Calculated properties

At the r2SCAN+rVV10 shifted to the HSE06 gap level, Rb2ScInTe4 (I-42m) shows a n_o(589 nm) of 2.59 and a refractive index at 589 nm for light polarized along c of 2.94.

According to r²SCAN, Y2Ni4SbAs3 (P-4m2, No. 115) has a CIE L* of 76, a CIELAB red-green coordinate a* of -1, a b* coordinate in CIELAB colour space of 3 and a metric chroma C*_ab of 3.

According to r²SCAN, intermetallic Y4CoPt3 (Pmm2, No. 25) has an Y 4d orbital occupancy per atom of 2.0, a DOS-weighted average of E − E_F over occupied Y 4d states of -2.50 eV, a Pt 5d orbital occupancy per atom of 9.0, a DOS-weighted average of E − E_F over occupied Pt 5d states of -3.57 eV, a Co 3d orbital occupancy per atom of 7.8 and a DOS-weighted average of E − E_F over occupied Co 3d states of -2.10 eV.

At the r²SCAN level, SrRh2SnAs (P4/nmm) shows a Rh 4d orbital occupancy per atom of 8.5, a DOS-weighted average of E − E_F over occupied Rh 4d states of -2.59 eV, a Sn 5s orbital occupancy per atom of 1.4, a DOS-weighted average of E − E_F over occupied Sn 5s states of -7.92 eV, a Sn 5p orbital occupancy per atom of 2.8 and a DOS-weighted average of E − E_F over occupied Sn 5p states of -3.38 eV.